Calculated properties

With r2SCAN+rVV10, we obtain for the band of the symmetric Mo-C stretch of CH2 bonded to three Mo (mixed with the rock of CH2 bonded to three Mo; 2 modes per cell) at the reacting site after the step Me* → CH2* + H* (earlier: Me is adsorbed alone) on uncovered (110) face of molybdenum (cell area 1.1 nm²) (remark: not checked against measurements; the product may have lower forms) an I_IR per cell (E ⊥ surface) of 1.1 km/mol.
Calculations on an O atom (bonded to 1 In and 2 Ga; 2.95 Å from the defect) at an O vacancy (charge 0; the missing O was bonded to 2 In and 1 Ga; nearest metals In at 1.4 Å, Ga at 1.8 Å, In at 2.9 Å, In at 3.3 Å and Zn at 3.5 Å) in amorphous indium gallium zinc oxide with an atomic ratio of In:Ga:Zn = 3:1:1 with HSE06 on r2SCAN geometries (remark: such values missed their lab check; a learned potential made the glass; includes a lasting rearrangement of the glass; the sign means little, as η is near 1) yield a ¹⁷O quadrupole coupling C_Q (eQV_zz/h) of -3.02 MHz.